rhombohedral Ga3YO6 in R3 by PBE => density 5.907 g/cm³, mean distance to the nearest neighbour 1.984 Å, lattice constant a 5.249 Å, lattice constant c 13.93 Å, mean distance from the Y site to its 6 nearest neighbours 2.289 Å
BaSnO3 in P63/mmc by PBEsol => density 6.931 g/cm³, mean distance to the nearest neighbour 2.211 Å, lattice constant a 5.885 Å, lattice constant c 14.57 Å, mean distance from the Sn site to its 6 nearest neighbours 2.063 Å [measured: BaSnO3 (perovskite type, Pm-3m): density = 7.232 g/cm³ (X-ray cell volume)]
tetragonal GaScAlN3 in I4mm by PBEsol => density 5.205 g/cm³, mean distance to the nearest neighbour 2.030 Å, lattice constant a 3.048 Å, lattice constant c 12.62 Å, mean distance from the Al site to its 6 nearest neighbours 2.110 Å
LiAlO2 in P63/mmc by LDA => density 2.875 g/cm³, mean distance to the nearest neighbour 1.780 Å, lattice constant a 2.848 Å, lattice constant c 10.84 Å, mean distance from the Al site to its 6 nearest neighbours 1.911 Å [measured: LiAlO2 (phase not stated): density = 2.55 g/cm³]
cubic ordered AlSb0.25P0.75 in P-43m, under uniaxial strain of -1% in the [001] direction by PBEsol => density 2.990 g/cm³, mean distance to the nearest neighbour 2.422 Å, shortest distance from Sb to its first shell of neighbours 2.570 Å, longest distance from Sb to its first shell of neighbours 2.570 Å, mean transverse strain 0.342 %
W2Ta2Se3Te5 in P3m1 by rev-vdW-DF2 => density 9.125 g/cm³, mean distance to the nearest neighbour 2.675 Å, lattice constant a 3.519 Å, lattice constant c 27.23 Å, mean distance from the Ta site to its 6 nearest neighbours 2.698 Å
orthorhombic Ta2VSi6 in Fmmm by PBE => density 7.521 g/cm³, mean distance to the nearest neighbour 2.631 Å, lattice constant a 4.602 Å, lattice constant b 8.102 Å, lattice constant c 13.77 Å, mean distance from the Ta site to its 10 nearest neighbours 2.682 Å
cubic lead metasilicate in Pm-3m by PBE => density 8.941 g/cm³, mean distance to the nearest neighbour 2.029 Å, lattice constant a 3.747 Å, mean distance from the Si site to its 6 nearest neighbours 1.874 Å [measured: PbSiO3 (monoclinic, P2/c): density = 6.49 g/cm³ (293 K)]
HfPb5C3Ge3 in P3m1 by PBEsol => density 9.185 g/cm³, mean distance to the nearest neighbour 2.476 Å, lattice constant a 3.569 Å, lattice constant c 24.06 Å, mean distance from the Pb site to its first shell of neighbours 2.434 Å
rhombohedral HfZrMg2S6 in R3 by PBE => density 3.997 g/cm³, mean distance to the nearest neighbour 2.535 Å, lattice constant a 6.451 Å, lattice constant c 17.66 Å, mean distance from the Hf site to its 6 nearest neighbours 2.553 Å
rhombohedral Ga4AlP3As2 in R3m by PBEsol => density 4.306 g/cm³, mean distance to the nearest neighbour 2.374 Å, lattice constant a 3.911 Å, lattice constant c 47.92 Å, mean distance from the Al site to its 4 nearest neighbours 2.400 Å
trigonal ordered CdS0.5Se0.5 in P3m1 by r2SCAN => density 5.133 g/cm³, mean distance to the nearest neighbour 2.577 Å